First-principles data

additional O atom in a-Ta50Si20N30, in one cell, at the most stable site, with nearby atoms Ta 1.98, Ta 2.08, Ta 2.18, Ta 2.33 Å away, without zero-point energy
functional: PBEsol on rescaled r2SCAN geometries
remark: not checked against measurements; the glass itself settled at a site, which makes this unsure; a learned potential made the glass
dissolution energy per atom from gaseous triplet O2 at the most stable site: -3.42 eV

additional Cl atom in a-Ti35Si22N43, mean over cells, without zero-point energy
functional: RPBE on rescaled r2SCAN geometries
remark: not checked against measurements; a most stable site has a host atom moved to another place, and a lower one may have been missed; the glass itself settled at a site, which makes this unsure; a learned potential made the glass
solution energy E_sol at the lowest-energy site (per atom, referenced to Cl2 gas): -0.92 eV